Compound, System, Method, Remark, Result
model 4 of a 4H-SiC slab with SiO2-covered polar surfaces, "C atom (bonded to 1 C at 1.64 Å and 3 Si at 1.92 to 1.94 Å; 2.1 Å from the defect's centre; 1.3 Å into the 4H-SiC from the interface at the Si face (0001) of 4H-SiC) at a C dangling bond (backed by three C, a C on a Si site of the top layer) with added Cl (charge 0; at the interface at the Si face (0001) of 4H-SiC) in a stack", r²SCAN ΔSCF on HSE06 geometries, atoms' shifts narrowly missed their lab check; one small model of the interface, C 1s BE shift (reference: mean peak position inside defect-free 4H-SiC) 0.78 eV
bond scission in adsorbed NHNH to give 2 NH* on Ru(10-11), -, r²SCAN+rVV10//rev-vdW-DF2, the same calculation in rev-vdW-DF2 missed its lab check, activation energy from the adsorbed reactant 0.61 eV; TS energy vs. gas-phase reactant -3.07 eV
"Sr–Cd pair (neutral atoms, isolated)", "lowest electronic state found, spin-unrestricted", scalar-relativistic ωB97M-V, unlike r2SCAN's, N↑ − N↓ at 2.4 Å separation 0.00; N↑ − N↓ at 2.6 Å separation 0.00
"Cr–Tc pair (neutral atoms, isolated)", "lowest electronic state found, head-on collision, by centre-of-mass energy", scalar-relativistic Hartree-Fock, not checked against measurements, minimum internuclear distance at a collision energy of 10 eV 1.558 Å; minimum internuclear distance at a collision energy of 30 eV 1.264 Å; minimum internuclear distance at a collision energy of 100 eV 1.005 Å; minimum internuclear distance at a collision energy of 300 eV 0.798 Å; minimum internuclear distance at a collision energy of 1000 eV 0.594 Å; minimum internuclear distance at a collision energy of 3000 eV 0.4109 Å
acid hydrolysis of the Ge–O bond in the GeO2 cluster model Ge(OH)3-OGe(OH)3 by aqueous H3O⁺, "3 further explicit waters, etchant at 1 mol/L, associative path", ωB97M-V/SMD//B3LYP-D4, "this method missed its lab check; in ωB97M-V/SMD it lies below a neighboring minimum, so is no barrier from that side; probably too high, as the hydronium must stay beside the bond", "first transition-state free energy referenced to the reactants at infinite separation (germanium–oxygen bond formation, 25 °C) 35.3 kJ/mol; G_rel of the 2nd TS (H transfer, 25 °C, reference: reactants at infinite separation) 42.8 kJ/mol"
gas-phase dissociation Sn(CH2tBu)Cl3⁺ → SnCl3⁺ + CH2tBu, -, ωB97M-V//ωB97X-D3(BJ), not checked against measurements; the ion is at best metastable, dissociation energy D_0 1.91 eV
wurtzite zinc monoxide, "interstitial hydrogen atom neighboring a vacancy on the zinc sublattice, charge 0, spin 1/2, about C1 symmetry, nucleus: Zn with 4 O at 1.93 to 2.01 Å, 2.01 Å from the atom with the most spin", HSE, -, quadrupole coupling constant of ⁶⁷Zn 17.7 MHz; EFG asymmetry parameter η 0.07; local spin population from Voronoi analysis 0.008 electrons; atomic s spin population ρs (PAW sphere) -0.005 electrons; p-projected spin magnetization within the atom's PAW sphere -0.006 electrons; d contribution to the site's PAW-sphere spin magnetisation 0.019 electrons
orthorhombic Hf0.5Zr0.5O2(100) slab supported on non-crystalline SiO2, O atom (bonded to 2 Zr at 2.02 to 2.11 Å and 1 Hf at 2.13 Å; 3.2 Å from the defect's centre; 1.9 Å into the orthorhombic Hf0.5Zr0.5O2 from the interface) at an O vacancy (charge -2; 0.3 Å into the orthorhombic Hf0.5Zr0.5O2 from the interface) in a stack, r²SCAN ΔSCF on HSE06 geometries, atoms' shifts narrowly missed their lab check; one small model of the interface; the alloy is an ordered stand-in, core-level O 1s binding-energy shift (relative to the mean line inside the orthorhombic Hf0.5Zr0.5O2 without the defect) -0.60 eV